{"formula": "orthorhombic RuNi2Al3(100) surface", "sg": "#65", "case": "slab thickness = 4.0 Å", "xc": "DFT (PBEsol)", "γ_surf [J m⁻²]": 2.21}
{"formula": "hexagonal SiC(10-10) surface", "sg": "#194", "case": "slab thickness = 12.4 Å", "xc": "r2SCAN meta-GGA", "remark": "doubtful: it includes the strain energy of another functional's geometry", "γ_surf [J m⁻²]": 3.30, "expt.": "SiC (hexagonal, P63mc): mean surface energy 3 J/m²"}
{"formula": "monoclinic BaGa2As2(010) surface", "sg": "#14", "case": "slab thickness = 10.1 Å", "xc": "PET-OMat-S (machine-learned potential)", "γ_surf [J m⁻²]": 0.68}
{"formula": "trigonal Cs2PdC2(11-20) surface", "sg": "#164", "case": "slab thickness = 5.7 Å", "xc": "MACE-MPA-0 (machine-learned potential)", "γ_surf [J m⁻²]": 0.13}
{"formula": "monoclinic MgV2O6(110) surface", "sg": "#12", "case": "slab thickness = 9.6 Å", "xc": "DFT-LDA", "γ_surf [J m⁻²]": 0.86}
{"formula": "rock-salt BaTe", "sg": "Fm-3m", "case": "(110) surface, 7.5 Å film", "xc": "PBE+D3", "γ_surf [J m⁻²]": 0.71}
{"formula": "trigonal CdHgTe2(11-20) surface", "sg": "#156", "case": "slab thickness = 9.2 Å", "xc": "DFT (PBEsol)", "γ_surf [J m⁻²]": 0.19}
{"formula": "Li2Si", "sg": "R-3m", "case": "(11-20) surface, 6.5 Å film", "xc": "DFT-LDA", "remark": "doubtful: it includes the strain energy of another functional's geometry", "γ_surf [J m⁻²]": 0.73}
{"formula": "CsCl-type CsH", "sg": "Pm-3m", "case": "(110) surface, 5.4 Å film", "xc": "PET-OMat-S (machine-learned potential)", "γ_surf [J m⁻²]": 0.13}
{"formula": "tetragonal PtBi2(100) surface", "sg": "#139", "case": "slab thickness = 5.1 Å", "xc": "PET-MAD-S 1.6 (machine-learned potential)", "γ_surf [J m⁻²]": 0.61}
{"formula": "monoclinic HfTiSi2(110) surface", "sg": "#11", "case": "slab thickness = 9.0 Å", "xc": "PW91", "remark": "doubtful: it includes the strain energy of another functional's geometry", "γ_surf [J m⁻²]": 2.11}
{"formula": "rutile CrO2(100) surface", "sg": "#136", "case": "slab thickness = 4.4 Å", "xc": "DFT (PBEsol)", "γ_surf [J m⁻²]": 1.10}
{"formula": "rock salt TiN(110) surface", "case": "slab thickness = 9.0 Å", "xc": "MEAM (force field)", "γ_surf [J m⁻²]": 3.25}
{"formula": "Hf5CN4", "sg": "I4/m", "case": "(110) surface, 20.4 Å film", "xc": "vdW-DF-cx", "remark": "doubtful: it includes the strain energy of another functional's geometry", "γ_surf [J m⁻²]": 2.59}
{"formula": "Au5Ag", "sg": "C2/m", "case": "(100) surface, 14.3 Å film", "xc": "EAM (force field)", "γ_surf [J m⁻²]": 1.00}
{"formula": "PdSe", "sg": "P63/mmc", "case": "(11-20) surface, 3.9 Å film", "xc": "MS2", "remark": "doubtful: it includes the strain energy of another functional's geometry", "γ_surf [J m⁻²]": 0.49}
{"formula": "HfNi2Si2", "sg": "I4/mmm", "case": "(100) surface, 7.4 Å film", "xc": "DFT (PBE)", "γ_surf [J m⁻²]": 2.37}
{"formula": "chalcopyrite-type ZnSnP2(110) surface", "case": "slab thickness = 4.0 Å", "xc": "DFT (PBE)", "remark": "doubtful: it includes the strain energy of another functional's geometry", "γ_surf [J m⁻²]": 0.63}
{"formula": "trigonal RuCo2(0001) surface", "sg": "#164", "case": "slab thickness = 18.3 Å", "xc": "SevenNet-l3i5 (machine-learned potential)", "remark": "not the ground state", "γ_surf [J m⁻²]": 3.75}
{"formula": "layered hexagonal AlN(11-20) surface", "case": "slab thickness = 9.9 Å", "xc": "PET-MAD-S 1.6 (machine-learned potential)", "γ_surf [J m⁻²]": 2.27}
{"formula": "rhombohedral InAlAsSb(11-20) surface", "sg": "#160", "case": "slab thickness = 6.6 Å", "xc": "SevenNet-l3i5 (machine-learned potential)", "γ_surf [J m⁻²]": 0.46}
{"formula": "orthorhombic VW2Si6(001) surface", "sg": "#71", "case": "slab thickness = 9.5 Å", "xc": "MACE-MPA-0 (machine-learned potential)", "γ_surf [J m⁻²]": 2.57}
{"formula": "hexagonal SrCaO2(11-20) surface", "sg": "#187", "case": "slab thickness = 3.4 Å", "xc": "DFT (PBE)", "remark": "doubtful: it includes the strain energy of another functional's geometry", "γ_surf [J m⁻²]": 0.71}
{"formula": "tetragonal Cd(001) surface", "sg": "#139", "case": "slab thickness = 4.3 Å", "xc": "DFT (PBEsol)", "γ_surf [J m⁻²]": 0.83, "expt.": "Cd (phase not stated): mean surface energy 0.67 J/m² (573 K)"}